Within LAK on r²SCAN geometries, a Zn atom (bonded to 4 O; 3.70 Å from the defect) at interstitial H (charge -1; as a hydroxyl; nearest metals Zn at 2.6 Å, In at 2.9 Å, In at 2.9 Å, Ga at 3.0 Å and In at 3.1 Å) in amorphous InGaZnO_x (In/Ga/Zn molar ratio 3/1/1) (remark: such values missed their lab check; a learned potential made the glass; it may ionize in a larger cell; metals trap two of the electrons, and in HSE06 such forms are almost never as stable as charge +1) is found to have a quadrupole coupling C_Q of ⁶⁷Zn of 26.7 MHz.
A Zn atom (bonded to 4 O; 3.16 Å from the defect) at an O vacancy (charge +2; the missing O was bonded to 2 In and 1 Zn; nearest metals Zn at 2.4 Å, Zn at 2.6 Å, In at 2.7 Å, In at 3.0 Å and In at 3.1 Å) in amorphous InGaZnO_x (In/Ga/Zn molar ratio 2/1/3) was studied in LAK on r²SCAN geometries (remark: such values missed their lab check; a learned potential made the glass), where its quadrupole coupling C_Q of ⁶⁷Zn equals 19.8 MHz.